[PBEsol ΔSCF on r²SCAN+rVV10 geometries] bare Cu(110) slab, surface Cu atom (bonded to H and 11 Cu; 1.0 Å below the adsorbate-free surface's top heavy atom) beside the adsorbed product of the step N2H4 → NHNH2* + H* (N2H4 dissociates at a bond to H), coverage 0.93 per nm² (remark: the product may have lower forms): Cu 2p3/2 core-level binding energy (CLBE, Fermi-level reference, aligned to one measured peak) = 932.73 eV, Cu 2p3/2 relative binding energy (substrate line set to zero) = -0.08 eV